Calculated properties

formula & system & theory & remark & result \\
\hline
amorphous In-Zn oxide (In:Zn = 1:2) & O atom (bonded to 1 In and 3 Zn at 1.95 to 2.13 Å), defect-free, quenched sample 2 & HSE06 on r²SCAN geometries & such values missed their lab check; a learned potential made the glass & quadrupole coupling C_Q of ¹⁷O 1.99 MHz \\
amorphous In-Ga-Zn oxide (In:Ga:Zn = 3:2:1) & O atom (bonded to 2 In, 1 Ga and 1 Zn; 3.20 Å from the defect) at interstitial H (charge +1; as a hydroxyl; nearest metals Ga at 2.4 Å, Zn at 2.5 Å, Ga at 3.1 Å, In at 3.2 Å and Zn at 3.7 Å) & r2SCAN meta-GGA & such values missed their lab check; a learned potential made the glass & quadrupole coupling C_Q of ¹⁷O 4.08 MHz; field-gradient asymmetry η 0.76 \\
amorphous InGaZnO4 (cooled at 3 K/ps) & O atom (bonded to 1 In, 1 Ga and 1 Zn; 2.41 Å from the defect) at an O vacancy holding two H (charge 0; as two H on metals; the missing O was bonded to 1 In, 1 Ga and 2 Zn; nearest metals Ga at 1.9 Å, Zn at 2.2 Å, In at 2.4 Å, Zn at 2.5 Å and Ga at 3.5 Å) & r2SCAN meta-GGA & such values missed their lab check; a learned potential made the glass & quadrupole coupling C_Q of ¹⁷O 5.56 MHz; field-gradient asymmetry η 0.38 \\
In-Ga-Zn oxide (amorphous, 1:1:4 metal atomic ratio) & O atom (bonded to 1 In, 1 Ga and 1 Zn; 3.02 Å from the defect) at interstitial H (charge -1; as H on metal; nearest metals Zn at 1.6 Å, Zn at 2.0 Å, Zn at 2.5 Å, Zn at 2.7 Å and Zn at 3.1 Å) & HSE06 on r²SCAN geometries & such values missed their lab check; a learned potential made the glass; usually not the lowest form at this charge & quadrupole coupling C_Q of ¹⁷O 5.25 MHz \\
a-In-Ga-O (cation ratio In:Ga = 1:2) & O atom (bonded to 3 Ga at 1.87 to 1.94 Å), defect-free, melt-quenched sample 2 & r2SCAN meta-GGA & such values missed their lab check; a learned potential made the glass & quadrupole coupling C_Q of ¹⁷O 4.88 MHz; field-gradient asymmetry η 0.64 \\
In-Ga-Zn oxide (amorphous, 5:1:6 metal atomic ratio) & O atom (bonded to 1 In and 3 Zn at 1.96 to 2.15 Å), defect-free, melt-quenched sample 1 & r2SCAN meta-GGA & such values missed their lab check; a learned potential made the glass & quadrupole coupling C_Q of ¹⁷O 3.27 MHz; field-gradient asymmetry η 0.72 \\
In-Ga-Zn oxide (amorphous, 2:3:1 metal atomic ratio) & O atom (bonded to 2 Ga and 1 Zn; to 1 In, 2 Ga and 1 Zn without the defect; 3.46 Å from the defect) at interstitial H (charge -1; as a hydroxyl; nearest metals Zn at 2.5 Å, Ga at 2.5 Å, Ga at 2.6 Å, Ga at 2.8 Å and Ga at 3.2 Å) & LAK on r²SCAN geometries & such values missed their lab check; a learned potential made the glass; metals trap two of the electrons, and in HSE06 such forms are almost never as stable as charge +1 & quadrupole coupling C_Q of ¹⁷O 4.26 MHz \\
a-In-Ga-O (cation ratio In:Ga = 1:1) & O atom (bonded to 2 In and 2 Ga at 1.90 to 2.37 Å), defect-free, melt-quenched sample 4 & HSE06 on r²SCAN geometries & such values missed their lab check; a learned potential made the glass & quadrupole coupling C_Q of ¹⁷O 2.68 MHz \\
am-Ga$_{2}$O$_{3}$ & O atom (bonded to 3 Ga; 3.04 Å from the defect) at an O vacancy (charge 0; the missing O was bonded to 3 Ga; nearest metals Ga at 1.5 Å, Ga at 1.7 Å, Ga at 2.0 Å, Ga at 2.8 Å and Ga at 3.1 Å) & LAK on r²SCAN geometries & such values missed their lab check; a learned potential made the glass & quadrupole coupling C_Q of ¹⁷O 5.69 MHz \\
amorphous In-Zn oxide (In:Zn = 1:3) & O atom (bonded to 3 In and 1 Zn; 3.31 Å from the defect) at interstitial H (charge -1; as H on metal; nearest metals Zn at 1.8 Å, Zn at 1.9 Å, In at 2.1 Å, Zn at 2.9 Å and Zn at 3.0 Å) & LAK on r²SCAN geometries & such values missed their lab check; a learned potential made the glass; usually not the lowest form at this charge; the sign means little, as η is near 1 & quadrupole coupling C_Q of ¹⁷O 1.39 MHz \\
In-Ga-Zn oxide (amorphous, 2:2:1 metal atomic ratio) & O atom (bonded to 2 In and 1 Ga; 3.18 Å from the defect) at interstitial H (charge -1; as a hydroxyl; nearest metals Ga at 2.4 Å, Zn at 2.6 Å, Zn at 2.6 Å, In at 2.8 Å and Ga at 2.9 Å) & LAK on r²SCAN geometries & such values missed their lab check; a learned potential made the glass; it may ionize in a larger cell; metals trap two of the electrons, and in HSE06 such forms are almost never as stable as charge +1; the sign means little, as η is near 1 & quadrupole coupling C_Q of ¹⁷O -5.10 MHz \\
a-In-Zn-O (cation ratio In:Zn = 1:1) & O atom (bonded to 2 In and 2 Zn; 3.18 Å from the defect) at an O vacancy holding two H (charge +2; as one H on metal and a hydroxyl; the missing O was bonded to 2 In and 1 Zn; nearest metals Zn at 1.9 Å, In at 2.0 Å, In at 2.3 Å, In at 3.2 Å and In at 3.4 Å) & LAK on r²SCAN geometries & such values missed their lab check; a learned potential made the glass & quadrupole coupling C_Q of ¹⁷O -2.14 MHz \\
In-Ga-Zn oxide (amorphous, 3:1:2 metal atomic ratio) & O atom (bonded to 4 In at 2.20 to 2.39 Å), defect-free, melt-quenched sample 7 & r²SCAN with semicore states & such values missed their lab check; a learned potential made the glass & quadrupole coupling C_Q of ¹⁷O 3.45 MHz \\
amorphous In-Ga-Zn oxide (In:Ga:Zn = 1:3:2) & O atom (bonded to 2 In, 1 Ga and 1 Zn; to 1 In, 1 Ga and 1 Zn without the defect; 3.44 Å from the defect) at an O vacancy holding one H (charge -1; as H on metal; the missing O was bonded to 2 In, 1 Ga and 1 Zn; nearest metals Ga at 1.8 Å, In at 1.9 Å, Zn at 2.6 Å, In at 3.0 Å and Ga at 3.6 Å) & r2SCAN meta-GGA & such values missed their lab check; a learned potential made the glass; it may ionize in a larger cell; metals trap two of the electrons, and in HSE06 such forms are almost never as stable as charge +1 & quadrupole coupling C_Q of ¹⁷O 2.94 MHz; field-gradient asymmetry η 0.86 \\
In-Ga-Zn oxide (amorphous, 2:1:2 metal atomic ratio) & O atom (bonded to 1 In, 1 Ga and 2 Zn; 2.73 Å from the defect) at an O vacancy holding one H (charge -1; as H on metal; the missing O was bonded to 2 In, 1 Ga and 1 Zn; nearest metals Zn at 1.9 Å, In at 2.0 Å, In at 2.5 Å, Ga at 2.6 Å and Zn at 3.2 Å) & r2SCAN meta-GGA & such values missed their lab check; a learned potential made the glass; metals trap two of the electrons, and in HSE06 such forms are almost never as stable as charge +1 & quadrupole coupling C_Q of ¹⁷O -1.59 MHz; field-gradient asymmetry η 0.70 \\
In-Ga-Zn oxide (amorphous, 1:4:1 metal atomic ratio) & O atom (bonded to 3 Ga; to 3 Ga and 1 Zn without the defect; 3.07 Å from the defect) at an O vacancy (charge +2; the missing O was bonded to 1 In and 2 Ga; nearest metals Ga at 2.4 Å, In at 2.5 Å, Ga at 2.9 Å, Ga at 2.9 Å and Ga at 3.3 Å) & HSE06 on r²SCAN geometries & such values missed their lab check; a learned potential made the glass & quadrupole coupling C_Q of ¹⁷O 4.94 MHz \\
In-Ga-Zn oxide (amorphous, 2:1:3 metal atomic ratio) & O atom (of a hydroxyl; neighbours Zn at 2.07 Å (which has 5 O), In at 2.23 Å (6 O), In at 2.30 Å (6 O); H at 0.986 Å; 0.99 Å from the defect) at interstitial H (charge +1; as a hydroxyl; nearest metals In at 2.3 Å, Zn at 2.5 Å, In at 2.6 Å, Zn at 3.0 Å and In at 3.1 Å) & LAK on r²SCAN geometries & such values missed their lab check; a learned potential made the glass & quadrupole coupling C_Q of ¹⁷O -5.03 MHz; field-gradient asymmetry η 0.33 \\
In-Ga-Zn oxide (amorphous, 2:1:1 metal atomic ratio) & O atom (bonded to 2 In and 2 Ga; 3.06 Å from the defect) at interstitial H (charge +1; as a hydroxyl; nearest metals In at 2.5 Å, Ga at 2.7 Å, In at 2.7 Å, In at 2.8 Å and In at 3.1 Å) & LAK on r²SCAN geometries & such values missed their lab check; a learned potential made the glass & quadrupole coupling C_Q of ¹⁷O 2.20 MHz \\
am-In$_{2}$O$_{3}$ & O atom (bonded to 4 In; to 3 In without the defect; 2.67 Å from the defect) at interstitial H (charge -1; as H on metal; nearest metals In at 2.0 Å, In at 2.0 Å, In at 2.6 Å, In at 2.8 Å and In at 3.4 Å) & r2SCAN meta-GGA & such values missed their lab check; a learned potential made the glass; usually not the lowest form at this charge & quadrupole coupling C_Q of ¹⁷O 1.92 MHz; field-gradient asymmetry η 0.81 \\
amorphous Ga-Zn oxide (Ga:Zn = 2:1) & O atom (bonded to 3 Ga at 1.86 to 1.91 Å) (the higher in coupling of 2 such), defect-free, quenched sample 2 & r2SCAN meta-GGA & such values missed their lab check; a learned potential made the glass & quadrupole coupling C_Q of ¹⁷O 5.67 MHz; field-gradient asymmetry η 0.03 \\
In-Ga-Zn oxide (amorphous, 5:1:3 metal atomic ratio) & O atom (bonded to 3 In; 3.42 Å from the defect) at an O vacancy (charge 0; the missing O was bonded to 3 In and 1 Zn; nearest metals In at 1.7 Å, In at 1.9 Å, Zn at 2.2 Å, In at 2.7 Å and In at 3.5 Å) & r2SCAN meta-GGA & such values missed their lab check; a learned potential made the glass & quadrupole coupling C_Q of ¹⁷O 4.81 MHz; field-gradient asymmetry η 0.21 \\